Simulation summary

ordered Zr0.75Ti0.25Rh (P4/mmm), (110) face, 4.4 Å slab / r²SCAN / calculated band gap Eg 0.00 eV
Sn3As2S6 (P-3), (10-11) face, 8.8 Å slab / GGA-PBEsol / surface energy 0.10 J/m^2